First-principles data

Task: estimate the r2SCAN+rVV10 result for the (001) facet of Ag₃Cs₂DyTe₄ in Pnma, no. 62 (remark: 4f levels left out).
Answer: valence band maximum below the vacuum level 4.0 eV

Task: estimate the r²SCAN result for the (010) facet of BiMo₂O₈Rb in P2₁/c, no. 14.
Answer: valence band maximum below the vacuum level 7.4 eV

Task: estimate the r2SCAN+rVV10 result for the (111) surface of Tl2SiF6 in Fm-3m.
Answer: valence band maximum below the vacuum level 7.5 eV

Q: What does r²SCAN give for the (010) facet of CsIrO₆Ta in Imma, no. 74?
A: The valence band maximum below the vacuum level is 6.0 eV.

Task: estimate the r2SCAN+rVV10 result for the (011̄2) facet of NaPS₂Sc₂ in P3̄m1, no. 164.
Answer: valence band maximum below the vacuum level 4.7 eV

Task: estimate the r2SCAN+rVV10 result for the (10-2) surface of Te4S in C2.
Answer: valence band maximum below the vacuum level 5.0 eV

Task: estimate the r2SCAN+rVV10 result for the (0001) facet of CoLiO₁₈Sr₆Ta₄ in P3̄, no. 147 (no spin).
Answer: valence band maximum below the vacuum level 4.3 eV

Task: estimate the r²SCAN result for the (110) surface of Be4AlPSe4 in Cmc21.
Answer: valence band maximum below the vacuum level 6.1 eV

Task: estimate the r²SCAN result for the (121) surface of ZrTiTa4O8N4 in P-1.
Answer: valence band maximum below the vacuum level 6.8 eV

Q: What does r²SCAN give for the (101̄1) facet of BaO₆Ru₂ in P3̄1m, no. 162?
A: The valence band maximum below the vacuum level is 5.4 eV.

Task: estimate the r2SCAN+rVV10 result for the (211) facet of ordered Zr₀.₇₅Ti₀.₂₅O₂ in P2₁/c, no. 14.
Answer: valence band maximum below the vacuum level 6.9 eV

Task: estimate the r²SCAN result for the (010) facet of BaO₆PbSi₂ in Cmcm, no. 63.
Answer: valence band maximum below the vacuum level 4.6 eV

Q: What does r2SCAN+rVV10 give for the (112) surface of Be2TeSe in P-4m2?
A: The valence band maximum below the vacuum level is 5.8 eV.

Task: estimate the r²SCAN result for the (010) surface of AgVO3 in Fmmm.
Answer: valence band maximum below the vacuum level 6.2 eV

Q: What does r²SCAN give for the (110) surface of PbO2 in I4/m?
A: The valence band maximum below the vacuum level is 7.9 eV.

Task: estimate the r²SCAN result for the (10-10) surface of MgZn3O4 in P63mc.
Answer: valence band maximum below the vacuum level 6.2 eV

Q: What does r2SCAN+rVV10 give for the (100) facet of AsBiSe₃ in Pnma, no. 62?
A: The valence band maximum below the vacuum level is 5.4 eV.

Q: What does r²SCAN give for the (111̄) facet of K₃N₃W in C2/m, no. 12?
A: The valence band maximum below the vacuum level is 2.4 eV.

Q: What does r2SCAN+U give for the (111̄) facet of Ba₂NiO₆Te in C2/m, no. 12?
A: The valence band maximum below the vacuum level is 4.8 eV.

Experiment gives SiO2 (amorphous) an ionisation energy of 9.4 eV.
Task: estimate the r²SCAN result for the (001) surface of SiO2 in C2.
Answer: valence band maximum below the vacuum level 8.5 eV

Q: What does r2SCAN+rVV10 give for the (100) facet of FOSb in P2₁/c, no. 14?
A: The valence band maximum below the vacuum level is 7.5 eV.

Task: estimate the r²SCAN result for the (101̄) facet of As₄B₂GeO₁₁ in C2, no. 5.
Answer: valence band maximum below the vacuum level 6.8 eV

Q: What does r²SCAN give for the (010) facet of Lu₂S₅Sn in Imm2, no. 44?
A: The valence band maximum below the vacuum level is 6.9 eV.

Q: What does r2SCAN+rVV10 give for the (111) facet of Mg₈Te₉Tl₂ in Pm3̄m, no. 221?
A: The valence band maximum below the vacuum level is 5.1 eV.